DFT results

Al$_6$N$_2$P$_3$As (P3m1, trigonal)
functional: r²SCAN
lattice parameter a: 3.637 Å
c-axis length: 17.99 Å
density: 2.883 g/cm3
average distance from each atom to its closest neighbor: 2.133 Å
minimum first-shell distance around Al: 1.878 Å
distance from Al to its farthest first-shell neighbor: 2.440 Å